Simulation summary

| compound | space group | theory | remark | enthalpy of mixing ΔH<sub>mix</sub> from the Imm2 end members W<sub>3</sub>MoS<sub>8</sub> and W<sub>3</sub>MoO<sub>8</sub> [meV atom⁻¹] |
|---|---|---|---|---|
| monoclinic W<sub>3</sub>MoS<sub>6</sub>O<sub>2</sub> | Cm | DFT-LDA | doubtful: it includes the strain energy of another functional's geometry | 50.66 |